First-principles data

## Rh0.508Ag0.492 (Fm-3m), substitutionally disordered alloy
r²SCAN results
mean nearest neighbour distances (Ag–Ag): 2.80 Å
mean nearest neighbour distances (Ag–Rh): 2.82 Å
mean nearest neighbour distances (Rh–Rh): 2.73 Å

## Ti0.133Hg0.867Se (F-43m), substitutionally disordered alloy
r²SCAN+rVV10 results
mean nearest neighbour distances (Hg–Se): 2.67 Å
mean nearest neighbour distances (Ti–Se): 2.53 Å

## MnRh0.25Ir0.75 (P4/mmm), substitutionally disordered alloy
r²SCAN results
mean nearest neighbour distances (Mn–Ir): 2.65 Å
mean nearest neighbour distances (Mn–Rh): 2.65 Å
mean nearest neighbour distances (Ir–Ir): 2.74 Å
mean nearest neighbour distances (Ir–Rh): 2.75 Å
mean nearest neighbour distances (Rh–Rh): 2.76 Å

## ZnAl1.5In0.5Te4 (I-4), substitutionally disordered alloy
r²SCAN+rVV10 results
mean nearest neighbour distances (In–Te): 2.79 Å
mean nearest neighbour distances (Al–Te): 2.64 Å

## Ag0.067Pb0.933Te (Fm-3m), substitutionally disordered alloy
r²SCAN+rVV10 results
mean nearest neighbour distances (Pb–Te): 3.23 Å
mean nearest neighbour distances (Ag–Te): 3.08 Å

## Ni0.746Cu0.254 (Fm-3m), random alloy
r²SCAN results
mean nearest neighbour distances (Ni–Ni): 2.47 Å
mean nearest neighbour distances (Ni–Cu): 2.49 Å
mean nearest neighbour distances (Cu–Cu): 2.48 Å

## SrN0.5O1.5 (I4/mmm), substitutionally disordered alloy
r²SCAN results
mean nearest neighbour distances (O–O): 1.49 Å
mean nearest neighbour distances (O–N): 1.39 Å
mean nearest neighbour distances (N–N): 1.20 Å

## W0.619Mo0.381S2 (P63/mmc), random alloy
r²SCAN+rVV10 results
mean nearest neighbour distances (W–S): 2.40 Å
mean nearest neighbour distances (Mo–S): 2.41 Å

## Cu2ZnSi0.125Ge0.875S4 (Pmn21), substitutionally disordered alloy
r²SCAN results
mean nearest neighbour distances (Si–S): 2.16 Å
mean nearest neighbour distances (Ge–S): 2.25 Å

## Po0.371Pt0.629S2 (P-3m1), substitutionally disordered alloy
r²SCAN+rVV10 results
mean nearest neighbour distances (Pt–S): 2.41 Å
mean nearest neighbour distances (Po–S): 2.72 Å

## Y0.25Al1.75O3 (R-3c), substitutionally disordered alloy
r²SCAN results
mean nearest neighbour distances (Al–O): 1.94 Å
mean nearest neighbour distances (Y–O): 2.22 Å

## Ir0.267Co0.733Al (Pm-3m), substitutionally disordered alloy
r²SCAN results
mean nearest neighbour distances (Co–Al): 2.49 Å
mean nearest neighbour distances (Ir–Al): 2.54 Å

## Sc0.375Bi0.625VO4 (I41/amd), random alloy
r²SCAN results
mean nearest neighbour distances (Sc–O): 2.29 Å
mean nearest neighbour distances (Bi–O): 2.43 Å

## BaCo0.5Ni0.5O3 (P63/mmc), substitutionally disordered alloy
r²SCAN+U results
mean nearest neighbour distances (Ni–O): 1.87 Å
mean nearest neighbour distances (Co–O): 1.88 Å

## Lu0.25Sc0.75Ag4 (I4/m), random alloy
r²SCAN results
mean nearest neighbour distances (Lu–Ag): 2.97 Å
mean nearest neighbour distances (Sc–Ag): 2.94 Å

## YGa0.5Ge0.5 (Cmcm), substitutionally disordered alloy
r²SCAN results
mean nearest neighbour distances (Ge–Ge): 2.68 Å
mean nearest neighbour distances (Ge–Ga): 2.61 Å
mean nearest neighbour distances (Ga–Ga): 2.58 Å

## Co2MnGa0.5Sb0.5 (Fm-3m), substitutionally disordered alloy
r²SCAN results
mean nearest neighbour distances (Co–Ga): 2.50 Å
mean nearest neighbour distances (Co–Sb): 2.54 Å

## CaSn0.5V0.5O3 (Pnma), substitutionally disordered alloy
r²SCAN+U results
mean nearest neighbour distances (V–O): 1.96 Å
mean nearest neighbour distances (Sn–O): 2.05 Å

## Mo0.75V0.25 (Im-3m), substitutionally disordered alloy
r²SCAN results
mean nearest neighbour distances (V–V): 2.69 Å
mean nearest neighbour distances (V–Mo): 2.68 Å
mean nearest neighbour distances (Mo–Mo): 2.70 Å

## Ga0.75In0.25Se (R3m), substitutionally disordered alloy
r²SCAN+rVV10 results
mean nearest neighbour distances (In–In): 2.74 Å
mean nearest neighbour distances (In–Ga): 2.59 Å
mean nearest neighbour distances (In–Se): 2.63 Å
mean nearest neighbour distances (Ga–Ga): 2.45 Å
mean nearest neighbour distances (Ga–Se): 2.46 Å

## Cr0.381Sn0.619Se2 (P-3m1), substitutionally disordered alloy
r²SCAN+rVV10 results
mean nearest neighbour distances (Sn–Se): 2.70 Å
mean nearest neighbour distances (Cr–Se): 2.54 Å

## Ca0.25Y0.75Mn2Ge2 (I4/mmm), random alloy
r²SCAN results
mean nearest neighbour distances (Ca–Mn): 3.42 Å
mean nearest neighbour distances (Ca–Ge): 3.17 Å
mean nearest neighbour distances (Y–Mn): 3.41 Å
mean nearest neighbour distances (Y–Ge): 3.16 Å

## CdSnP0.75As1.25 (I-42d), substitutionally disordered alloy
r²SCAN+rVV10 results
mean nearest neighbour distances (Cd–As): 2.64 Å
mean nearest neighbour distances (Cd–P): 2.57 Å
mean nearest neighbour distances (Sn–As): 2.61 Å
mean nearest neighbour distances (Sn–P): 2.53 Å

## Ca0.25Sr0.75V3O7 (Pnma), substitutionally disordered alloy
r²SCAN+U results
mean nearest neighbour distances (Sr–O): 2.56 Å
mean nearest neighbour distances (Ca–O): 2.46 Å

## Lu2Ti0.5Sn1.5O7 (Fd-3m), random alloy
r²SCAN results
mean nearest neighbour distances (Ti–O): 1.96 Å
mean nearest neighbour distances (Sn–O): 2.04 Å

## PtSe0.486S1.514 (P-3m1), random alloy
r²SCAN+rVV10 results
mean nearest neighbour distances (Pt–Se): 2.49 Å
mean nearest neighbour distances (Pt–S): 2.40 Å

## Ni0.75Pt0.25Si (Pnma), random alloy
r²SCAN results
mean nearest neighbour distances (Ni–Ni): 2.72 Å
mean nearest neighbour distances (Ni–Pt): 2.75 Å
mean nearest neighbour distances (Ni–Si): 2.37 Å
mean nearest neighbour distances (Pt–Pt): 2.81 Å
mean nearest neighbour distances (Pt–Si): 2.47 Å

## Hf0.741Zr0.259Se2 (P-3m1), random alloy
r²SCAN+rVV10 results
mean nearest neighbour distances (Hf–Se): 2.67 Å
mean nearest neighbour distances (Zr–Se): 2.69 Å

## Sb2S2.688Se0.312 (Pnma), substitutionally disordered alloy
r²SCAN+rVV10 results
mean nearest neighbour distances (Sb–S): 2.57 Å
mean nearest neighbour distances (Sb–Se): 2.70 Å

## Gd0.5Lu0.5TaO4 (P2/c), substitutionally disordered alloy
r²SCAN results
mean nearest neighbour distances (Lu–O): 2.35 Å
mean nearest neighbour distances (Gd–O): 2.40 Å

## Zr3Si0.75As0.25 (P42/n), substitutionally disordered alloy
r²SCAN results
mean nearest neighbour distances (Zr–Si): 2.82 Å
mean nearest neighbour distances (Zr–As): 2.84 Å

## ZrTe0.481Se1.519 (P-3m1), random alloy
r²SCAN+rVV10 results
mean nearest neighbour distances (Zr–Te): 2.90 Å
mean nearest neighbour distances (Zr–Se): 2.69 Å